| Compound | Case | Theory | Remark | Mean size of the quadrupole coupling C_Q of ⁶⁷Zn (over all) [MHz] | Mean size of the quadrupole coupling C_Q of ⁶⁷Zn (over the 42 bonded to 4 O) [MHz] | Mean size of the quadrupole coupling C_Q of ⁶⁷Zn (over the 4 bonded to 5 O) [MHz] |
|---|---|---|---|---|---|---|
| amorphous Ga-Zn oxide (Ga:Zn = 1:2) | 48 Zn atoms, defect-free, quenched sample 6 | r2SCAN with semicore states | such values missed their lab check; a learned potential made the glass | 22.7 | 21.9 | 18.2 |